DFT results

Q: What does HSE give for YbMn2Ge2 (space group I4/mmm, #139)?
A: The magnetic moment is 1.49 Bohr magnetons per atom.

Q: What does MGGAC give for the (001) surface of Cr2TeO6 (space group P42/mnm) (18.3 Å film)?
A: The magnetic moment is 0.56 Bohr magnetons per atom.